DFT results

Compound & Symmetry & Case & Method & Remark & Result & measured \\
\hline
NbV2C2 & R-3m & - & PET-OMAD-S (machine-learned potential) & - & shear modulus (Hill average) 108.5 GPa; Young's modulus (Hill average) 281.4 GPa; elastic constant C11 419.7 GPa; elastic constant C12 119.1 GPa; elastic constant C13 148.0 GPa; elastic constant C33 400.4 GPa & - \\
Hg$_6$S$_2$Se$_3$Te & Pm & - & PET-MAD-S 1.6 (machine-learned potential) & - & bulk modulus 47 GPa & - \\
ordered Hf$_{0.5}$Zr$_{0.5}$B$_2$ & P6/mmm & - & DFT (LDA) & - & density of states within about 0.2 eV of the Fermi level 0.100 states/eV per atom & - \\
La2Pd2Sn & P4/mbm & - & DFT-PBEsol & - & computed band gap 0.00 eV & - \\
Cd$_2$Al$_2$Se$_3$Te$_2$ & P$\bar{3}$m1 & ε$_{biax}$ = -3% in the (0001) plane & rMS-RPBEl & - & computed smallest direct gap 1.135 eV & - \\
Ni$_3$B$_2$ & Immm & - & PET-OMat-S (machine-learned potential) & - & formation energy -0.21 eV/atom & - \\
Ca$_2$NiO$_4$ & I4/mmm & NM calculation & DFT-PBEsol & - & volume 11.2 Å³/atom & - \\
In7GaP5Sb3 & R3m & +1.5% biaxial strain in the (0001) plane & DFT-HSE06 & - & volume 28.9 Å³/atom & - \\
ordered In$_{0.8}$Al$_{0.2}$P$_{0.6}$Sb$_{0.4}$ & Imm2 & external pressure of 8 GPa & PET-MAD-S 1.6 (machine-learned potential) & - & volume 25.1 Å³/atom & - \\
Au7Co & Fm-3m & - & DFT-r2SCAN & not the ground state & density 17.54 g/cm³; mean distance to the nearest neighbour 2.887 Å; lattice constant a 8.166 Å; mean distance from the Au site to its 12 nearest neighbours 2.887 Å & - \\
CuZn$_2$AlTe$_4$ & Ama2 & - & DFT-PBEsol & - & formation energy -0.34 eV/atom & - \\
InSb & P4$_2$/mnm & - & SOGGA & - & computed band gap 0.00 eV & InSb (F-43m): band gap 0.17 eV (298 K) \\
RhSn$_4$ & P3$_1$21 & ε$_{biax}$ = +2% in the (11$\bar{2}$0) plane & MACE-MPA-0 (machine-learned potential) & - & volume 24.0 Å³/atom & - \\
A15 V$_3$Pt & Pm$\bar{3}$n & ε$_{biax}$ = -2% in the (001) plane & MS-PBEl & - & density of states within about 0.2 eV of the Fermi level 1.299 states/eV per atom & - \\
Cu$_2$Bi & P6$_3$/mmc & - & LDA (VWN) & - & density of states within about 0.2 eV of the Fermi level 0.392 states/eV per atom & - \\
SrAuZnAs$_2$ & I$\bar{4}$m2 & - & MS-B86bl & - & density of states within about 0.2 eV of the Fermi level 0.328 states/eV per atom & - \\